Simulation summary

compound; system; method; remark; Hf 4f7/2 core-level binding energy (CLBE, from the surface's pre-adsorption vacuum level, aligned to one measured peak) [eV]
fluorinated monoclinic HfO2(-111), with 18.3 F per nm²; "surface Hf atom (bonded to 4 F and 4 O; 2.2 Å below the adsorbate-free surface's top heavy atom) beside intact adsorbed MeSH, coverage 0.76 per nm²"; HSE06 ΔSCF on r2SCAN+rVV10 geometries; "its lab check passed, but had no case like this; the surface is metastable, as it has a lower form; its calibration, in a metal, may not carry over; a bond of the surface opens; less sure for a transition metal in a compound"; 24.90